{"compound": "Ti5In4Ga", "space_group": "P4/mmm", "system": "(111) surface", "method": "r²SCAN", "surface energy per unit area [J m⁻²]": 1.33}